{"compound": "aqueous species Co(C2F3O2)(H2O)5⁺", "system": "octahedral, quartet, ligand bound by 1 carboxyl O; ligand, in any protonation state: trifluoroacetate", "method": "B3LYP-D4/C-PCM with no outer waters", "highest harmonic wavenumber [cm-1]": 3828}
{"compound": "[SnF(OH)5]²⁻(aq)", "system": "octahedral, singlet", "method": "B3LYP-D4/C-PCM with no outer waters", "highest harmonic wavenumber [cm-1]": 3803}
{"compound": "[In(C5H10NO2S)(H2O)4]2+ (solvent: water)", "system": "pentagonal bipyramidal, singlet, ligand bound by 1 amine N, 1 carboxyl O and 1 thioether S; ligand, in any protonation state: L-methioninate", "method": "B3LYP-D4/C-PCM with no outer waters", "highest harmonic wavenumber [cm-1]": 3816}
{"compound": "[TeO(H3SiO4)(OH)4]⁻ in aqueous solution", "system": "octahedral, singlet, ligand bound by 1 O, protonated at O ×3; ligand, in any protonation state: silicate", "method": "B3LYP-D4/C-PCM with no outer waters", "highest harmonic wavenumber [cm-1]": 3810}
{"compound": "[CrO2(O2)(H2O)](aq)", "system": "roughly trigonal bipyramidal, singlet, ligand bound by 2 O; ligand, in any protonation state: peroxide", "method": "B3LYP-D4/C-PCM with no outer waters", "highest harmonic wavenumber [cm-1]": 3758}
{"compound": "aqueous [In(H3SiO4)2(H2O)4]⁺", "system": "octahedral, singlet, ligand bound by 2 O, protonated at O ×6; ligand, in any protonation state: silicate", "method": "B3LYP-D4/C-PCM with no outer waters", "highest harmonic wavenumber [cm-1]": 3816}
{"compound": "[SbCl6]⁻ in aqueous solution", "system": "octahedral, singlet", "method": "B3LYP-D4/C-PCM with no outer waters", "highest harmonic wavenumber [cm-1]": 305}
{"compound": "aqueous species Zn(NH3)(OH)(H2O)3⁺", "system": "trigonal bipyramidal, singlet", "method": "B3LYP-D4/C-PCM with no outer waters", "highest harmonic wavenumber [cm-1]": 3834}
{"compound": "aqueous species Hg(C3H4N2)(OH)(H2O)⁺", "system": "T-shaped, singlet, ligand bound by 1 ring N, protonated at ring N; ligand, in any protonation state: imidazole", "method": "B3LYP-D4/C-PCM with no outer waters", "highest harmonic wavenumber [cm-1]": 3843}
{"compound": "[Zn(C3H2O4)(OH)(H2O)3]⁻ in aqueous solution", "system": "distorted trigonal bipyramidal, singlet, ligand bound by 1 carboxyl O; ligand, in any protonation state: malonate", "method": "B3LYP-D4/C-PCM with no outer waters", "highest harmonic wavenumber [cm-1]": 3834}
{"compound": "[Co(NH3)6]2+ (solvent: water)", "system": "octahedral, quartet", "method": "B3LYP-D4/C-PCM with no outer waters", "highest harmonic wavenumber [cm-1]": 3569}
{"compound": "[MoO2F2(H2O)2](aq)", "system": "distorted octahedral, singlet", "method": "B3LYP-D4/C-PCM with no outer waters", "highest harmonic wavenumber [cm-1]": 3818}
{"compound": "aqueous [Mn(C6H5N3)(H2O)5]²⁺", "system": "octahedral, sextet, ligand bound by 1 ring N, protonated at ring N; ligand, in any protonation state: benzotriazole", "method": "B3LYP-D4/C-PCM with no outer waters", "highest harmonic wavenumber [cm-1]": 3831}
{"compound": "aqueous [Co(CHO2)(H2O)5]⁺", "system": "octahedral, quartet, ligand bound by 1 carboxyl O; ligand, in any protonation state: formate", "method": "B3LYP-D4/C-PCM with no outer waters", "highest harmonic wavenumber [cm-1]": 3827}
{"compound": "aqueous species Cu(CH3O3S)(H2O)5⁺", "system": "octahedral, doublet, ligand bound by 1 sulfuryl O; ligand, in any protonation state: methanesulfonate", "method": "B3LYP-D4/C-PCM with no outer waters", "highest harmonic wavenumber [cm-1]": 3840}
{"compound": "[CrO2F4]²⁻(aq)", "system": "octahedral, singlet", "method": "B3LYP-D4/C-PCM with no outer waters", "highest harmonic wavenumber [cm-1]": 984}